Computed values

| Formula | Symmetry | Method | Result |
|---|---|---|---|
| Ba2Ag3Ga4Sn | P-4m2 | r2SCAN | unscreened plasma frequency 4.27 eV; root mean square (RMS) electron velocity on the Fermi surface 5.98 ×10⁵ m/s; ρ0 × λ 16.7 ×10⁻¹⁶ Ω m²; lowest plasma frequency ωp 2.74 eV; highest plasma frequency ωp in any direction 4.86 eV; resistivity scaling figure of merit ρλ for the best axis 13.1 ×10⁻¹⁶ Ω m² |
| FrTiTe2 | C2/c, no. 15 | r2SCAN+rVV10 | formation energy -1.06 eV/atom |
| Ca2Pt2O7 | Fd-3m, no. 227 | r2SCAN | free-carrier plasma energy without interband screening 1.41 eV; solar absorptance of an opaque sample 73 %; visible light transmittance of a 10 nm film 83 %; average interband dielectric loss factor ε″ over the 800–2500 nm band 9.4 |
| Ba2MgSeO6 | Fm-3m, no. 225 | r2SCAN + spin-orbit coupling | VB split-off energy 0.019 eV; spin-orbit-induced spin splitting in the valence band 0.00 meV; spin-splitting parameter α of the valence band 0.00 eV Å; magnitude of the conduction-band spin splitting 0.00 meV; k-linear conduction-band spin-splitting coefficient 0.00 eV Å |
| RbZnTiCl6 | C2, no. 5 | HSE06 | max. abs. magnetic moment per Ti atom (within atomic spheres) 0.83 μB |
| K3AsSe4 | Pnma, no. 62 | r2SCAN+rVV10 | formation energy -0.97 eV/atom |
| ErNiGe3 | Cmmm | r2SCAN | average Bader charge of Er 1.62 e; average Bader charge of Ni -0.56 e; average Bader charge of Ge -0.35 e |
| Fr2RbTlCl6 | Fm-3m, no. 225 | r2SCAN+rVV10 | average QTAIM atomic volume of Fr 47.7 Å^3; average QTAIM atomic volume of Rb 24.9 Å^3; average QTAIM atomic volume of Tl 17.0 Å^3; average QTAIM atomic volume of Cl 35.7 Å^3 |